Computed values

* PdPtAs4 (P21/c): optB88-vdW (remark: doubtful: it includes the strain energy of another functional's geometry) enthalpy of mixing ΔH_mix from the Pa-3 end members PtAs2 and PdAs2 0.826 meV/atom